Task: estimate the PBEsol result for a single Co adatom on Ru(0001) with Si in a quarter of its top layer (remark: the added element's arrangement is assumed).
Answer: shortest interatomic distance to Si at the equilibrium adsorption site (lowest in energy) 2.19 Å, h$_{ad}$ at the global-minimum site (zero at the clean surface's outermost atom) 1.36 Å, Bader charge in the most favourable adsorption site -0.16 e and Hirshfeld spin moment (absolute value) of the adsorbed atom at its global-minimum adsorption site 1.17 μ_B

Q: What does HSE06-D3(BJ)//r2SCAN+rVV10 give for the reaction O-[C3H9Si]* + Hf(OtBu)4 → O-Hf(OtBu)3* + [C3H9Si]OtBu (Hf(OtBu)4 = tetrakis(tert-butoxo)hafnium) at a full inhibitor layer of (dimethylamino)trimethylsilane (bound by SiMe3(NMe2) + H* → SiC3H9* + C2H7N; 2.8 per nm²), less one molecule per cell, on a-SiO$_2$ with an OH site density of 4.1 sites/nm² (1.45 nm² cell) (remark: not checked against measurements; one patch of a glass that a learned potential made; the slab has a lower form)?
A: The ΔE$_{TS}$ (vs. separated reactants) is 2.27 eV, the activation energy E$_a$ referenced to the adsorbed state is 3.27 eV, the reaction energy from the separated reactants to the adsorbed products is 1.72 eV and the reaction energy from the separated reactants to the separated products is 0.01 eV.

Task: estimate the r2SCAN+rVV10 result for the reaction Hf-O + HF → Hf-F + H-O of one molecule with one Hf-O bond in amorphous HfAl2O5 (at one 2.29 Å bond picked as typical, with the attacked Hf bonded to 7 O, and the leaving O to 3 Hf at angles of 94° and 103° to the bond, before the molecule comes) (remark: a learned potential made the glass).
Answer: net Bader charge of the hafnium atom under attack 2.65 e and net atomic charge of the leaving O from Bader analysis -1.29 e

Task: estimate the r2SCAN+rVV10 result for CH4 adsorbed on bare hexagonal La2O3(0001) (coverage 0.83 per nm², intact).
Answer: minimum C-La distance between adsorbate C and surface La 3.27 Å and largest Δd(C-H) on adsorption 0.004 Å